Computed values

compound; case; functional; remark; ICOHP(Cl-Si), mean for added Cl bonded to 1 Si [eV]; mean Cl-Si bond order (ICOBI) for added Cl bonded to 1 Si
bare 2×2-reconstructed Si(111) containing adatoms and rest atoms, following chlorine adsorption to 2.6 × 10¹⁴ cm⁻²; 1.53 nm² supercell; r2SCAN+rVV10; "a rebuilt layer, which a real surface needn't reach; from a provisional projection"; -6.91; 0.87
reconstructed, initially clean β-Si3N4(0001) surface with 4.0 adsorbed Cl atoms per nm²; 1.50 nm² supercell; r2SCAN+rVV10; "a rebuilt layer, which a real surface needn't reach; from a provisional projection"; -7.97; 0.90